Computed values

Formula; Space group; Case; Method; Remark; Electronic DOS in a window of about ±0.2 eV centered on the Fermi energy [states/eV per atom]
InGa2B2Bi5; R3m; fixed InGa2B2Sb5 cell; DFT-r2SCAN; -; 0.153
Tl2O2ClI; Pmm2; +3.6% biaxial strain in the (001) plane, other dimensions held; DFT (LDA); -; 0.158
Ti2Ru3Ni; R-3m; -; optB88-vdW; -; 1.225
Mg4NiCu; I422; -; DFT (LDA); doubtful; 0.494